Relaxed structures from a DFT study of these cases:
- Ir in place of one Pt atom in the top plane of the Pt(111) surface
- Ir in place of one Pt atom 2.3 Å below the Pt(111) surface
- Ir in place of one Pt atom 4.6 Å below the Pt(111) surface

They can include metastable forms, forms that only their symmetry keeps from distorting, and reference structures, such as a clean host or a free molecule. Many lattices were held, and may come from another functional. Learned potentials proposed many of the starting structures, and made any amorphous part.

A slab (1 Ir and 41 Pt atoms), relaxed in rev-vdW-DF2 with the first 14 atoms held:
42
Lattice="7.3901 0 0 -3.695 6.4 0 0 0 24.9" pbc="T T F"
Pt 4.223 0.61 5.5
Pt -0.528 1.524 5.5
Pt 2.111 2.438 5.5
Pt 4.751 3.352 5.5
Pt 0 4.267 5.5
Pt 2.639 5.181 5.5
Pt -2.112 6.095 5.5
Pt 5.807 0.305 7.781
Pt 1.056 1.219 7.781
Pt 3.695 2.133 7.781
Pt -1.056 3.048 7.781
Pt 1.584 3.962 7.781
Pt 4.223 4.876 7.781
Pt -0.528 5.79 7.781
Pt 1.057 5.485 10.048
Pt 0.003 0.001 10.056
Pt 2.638 0.915 10.056
Pt 5.282 1.83 10.054
Pt 0.529 2.74 10.056
Pt 3.169 3.655 10.054
Pt -1.585 4.573 10.054
Pt 4.226 0.61 12.316
Pt -0.525 1.519 12.335
Pt 2.112 2.44 12.336
Pt 4.754 3.352 12.326
Pt 0.002 4.265 12.315
Pt 2.644 5.18 12.316
Pt -2.105 6.097 12.335
Pt 5.812 0.308 14.59
Pt 1.061 1.218 14.62
Pt 3.703 2.131 14.602
Pt -1.051 3.05 14.601
Pt 1.592 3.959 14.59
Pt 4.226 4.872 14.602
Pt -0.527 5.787 14.591
Ir 1.063 5.484 16.772
Pt 2.668 0.903 16.907
Pt 5.289 1.808 16.905
Pt 0.532 2.766 16.906
Pt 3.156 3.662 16.905
Pt -1.562 4.583 16.906
Pt 3.683 6.385 16.906

A slab (1 Ir and 41 Pt atoms), relaxed in rev-vdW-DF2 with the first 14 atoms held:
42
Lattice="7.3901 0 0 -3.695 6.4 0 0 0 24.9" pbc="T T F"
Pt 4.223 0.61 5.5
Pt -0.528 1.524 5.5
Pt 2.111 2.438 5.5
Pt 4.751 3.352 5.5
Pt 0 4.267 5.5
Pt 2.639 5.181 5.5
Pt -2.112 6.095 5.5
Pt 5.807 0.305 7.781
Pt 1.056 1.219 7.781
Pt 3.695 2.133 7.781
Pt -1.056 3.048 7.781
Pt 1.584 3.962 7.781
Pt 4.223 4.876 7.781
Pt -0.528 5.79 7.781
Pt 0.528 2.742 10.048
Pt 7.389 0 10.057
Pt 2.635 0.904 10.06
Pt 5.273 1.838 10.06
Pt 3.169 3.655 10.057
Pt -1.582 4.573 10.057
Pt 1.068 5.485 10.06
Pt 4.224 0.609 12.322
Pt -0.53 1.527 12.319
Pt 2.11 2.433 12.318
Pt 4.749 3.362 12.345
Pt 0.005 4.266 12.318
Pt 2.651 5.176 12.344
Pt -2.119 6.087 12.344
Pt 5.812 0.292 14.594
Pt 1.051 1.208 14.594
Pt 3.703 2.138 14.595
Pt -1.058 3.055 14.596
Pt 1.596 3.959 14.595
Ir 4.226 4.874 14.602
Pt -0.536 5.79 14.594
Pt 2.649 0.921 16.902
Pt 5.287 1.816 16.902
Pt 0.531 2.74 16.894
Pt 3.18 3.662 16.88
Pt -1.591 4.574 16.882
Pt 1.048 5.483 16.901
Pt 3.701 6.386 16.879

A slab (1 Ir and 41 Pt atoms), relaxed in rev-vdW-DF2 with the first 14 atoms held:
42
Lattice="7.3901 0 0 -3.695 6.4 0 0 0 24.9" pbc="T T F"
Pt 4.223 0.61 5.5
Pt -0.528 1.524 5.5
Pt 2.111 2.438 5.5
Pt 4.751 3.352 5.5
Pt 0 4.267 5.5
Pt 2.639 5.181 5.5
Pt -2.112 6.095 5.5
Pt 5.807 0.305 7.781
Pt 1.056 1.219 7.781
Pt 3.695 2.133 7.781
Pt -1.056 3.048 7.781
Pt 1.584 3.962 7.781
Pt 4.223 4.876 7.781
Pt -0.528 5.79 7.781
Pt 7.385 0.005 10.05
Pt 2.638 0.906 10.049
Pt 0.536 2.744 10.049
Pt 5.276 1.839 10.067
Pt 3.179 3.654 10.067
Pt -1.591 4.562 10.066
Pt 1.056 5.485 10.053
Pt 4.233 0.619 12.319
Pt -0.531 1.537 12.319
Pt 2.126 2.433 12.319
Ir 4.751 3.352 12.328
Pt -0.012 4.268 12.319
Pt 2.645 5.167 12.319
Pt -2.12 6.083 12.317
Pt 5.812 0.298 14.594
Pt 1.058 1.219 14.589
Pt 3.702 2.138 14.578
Pt -1.06 3.049 14.578
Pt 1.58 3.962 14.595
Pt 4.229 4.869 14.578
Pt -0.522 5.796 14.594
Pt 2.651 0.927 16.892
Pt 5.283 1.829 16.891
Pt 0.521 2.746 16.893
Pt 3.172 3.66 16.891
Pt -1.576 4.575 16.891
Pt 1.061 5.488 16.909
Pt -3.684 6.392 16.891
